{"formula": "interstitial N at the asymmetric 70° grain boundary (10 -6 -4 1)/(8 -6 -2 -9) in hcp Ru", "case": "site ranked 3 of 130 from the most stable by a learned potential, 0.99 solute atoms per nm²", "xc": "r2SCAN meta-GGA", "shortest N-Ru distance [Å]": 1.92, "Bader charge of the N solute [e]": -1.01, "Voronoi volume of the N solute [Å³]": 10.6}